tantalum carbide (TaC) (No. 225), randomly distributed substitutional N on C sites, C-site fraction 24%, overall site fraction 12.0/100, no phonons, direction-averaged by PBEsol + Kubo-Greenwood (remark: not checked against measurements) -> ρ_res 19.6 μΩ-cm, residual resistivity per unit defect concentration 1.6 μΩ cm per % of sites